Simulation summary

| Crystal | Symmetry | Theory | Remark | Elastic Debye temperature [K] |
|---|---|---|---|---|
| Ba4Hf3SnO12 | P4/mmm | GGA-PBEsol | - | 486.1 |
| trigonal CaBiAsO6 | P312 | GGA-PBEsol | - | 407.7 |
| monoclinic LHO | C2/m | GGA-PBEsol | - | 254.6 |
| rhombohedral cesium rubidium rhodium fluoride Cs2RbRhF6 | R-3 | r²SCAN | doubtful | 223.1 |
| cubic barium tin telluride BaSn3Te4 | Pm-3m | GGA-PBEsol | - | 189.4 |
| Mg2CdZnO4 | R3m | GGA-PBEsol | - | 555.4 |
| orthorhombic In3B2As5 | Imm2 | PET-OMat-S+D3(BJ) (machine-learned potential) | - | 304.3 |
| RbMgH2F | P4/mmm | GGA-PBEsol | - | 458.9 |
| rhombohedral Ti2CAs | R-3m | SevenNet-0 (machine-learned potential) | doubtful: it relaxed to a cell whose proportions differ from the given one's by over 8% | 483.2 |
| monoclinic MgCdH2O2F2 | Pm | GGA-PBEsol | - | 435.7 |
| MgTiAu4 | Cmmm | GGA-PBEsol | - | 235.5 |
| orthorhombic Mg-Cd-Zr-Zn compound MgCdZr2Zn2 | Imma | SevenNet-l3i5 (machine-learned potential) | doubtful: it relaxed to a cell whose proportions differ from the given one's by over 8% | 171.5 |
| tetragonal Ti-Mo-Al compound Ti2MoAl | P4/mmm | HSE | - | 430.0 |
| monoclinic sodium metaborate | C2/c | rVV10 | - | 491.5 |
| cubic Zr-Nb-Mo-Ir compound ZrNbMoIr | F-43m | GGA-PBEsol | - | 380.7 |
| tetragonal magnesium mercury zinc sulfide MgHg2Zn2S5 | I-4m2 | GGA-PBEsol | - | 239.6 |